Computed values

Task: estimate the HSE06 result for the H-decorated V_O near the interface of Hf0.5Zr0.5O2/SiO2/Si(001) (0.1 Å into the amorphous Hf0.5Zr0.5O2 from interface 2, the first interface of SiO2 with Hf0.5Zr0.5O2) (remark: one site in one model; the passivant doesn't stay bonded at the defect; its depth differs with its charge; this method missed its lab check).
Answer: isotropic 91Zr hyperfine parameter at the most spin-polarized atom in charge state 0 25.7 MHz